[r²SCAN] MoCo3Pt4 intermetallic (space group I4/mmm, tetragonal): E_f = -0.2 eV atom⁻¹
[MACE-MPA-0 (machine-learned potential)] Mn4FeCoGe2 (manganese iron cobalt germanide) (space group P-4m2, tetragonal), SL with (m, n) = (2, 2): V/N = 12 Å³ per atom
[HSE] PdAg4 intermetallic (space group Immm, orthorhombic): N(E) within ~0.4 eV of E_F = 0.223 states/eV per atom
[r²SCAN] TaCoNiAl intermetallic (space group R-3m, rhombohedral), SL with (m, n) = (2, 2): longitudinal wave speed c_L in a polycrystal = 5.450 km/s, polycrystalline transverse sound velocity = 2.711 km/s, θ_D from the mean sound velocity = 384.2 K
[HSE] Ga2Se2S (space group I41md, tetragonal): calculated band gap E_g = 2.8 eV
[GFN1-xTB (tight binding)] WNbSe4 (tungsten niobium selenide) (space group P-6m2, hexagonal): N(E) within ~0.4 eV of E_F = 0.582 states/eV per atom
[HSE] SnPbO2 (tin lead oxide) (space group Pm, monoclinic), SL with (m, n) = (1, 1): hole eff. mass (directional harmonic avg.) = 0.997 m_e
[PET-OMat-S (machine-learned potential)] BaSrSn2N4 (barium strontium tin nitride) (space group I-4, tetragonal), SL with (m, n) = (1, 1): bulk modulus K = 80 GPa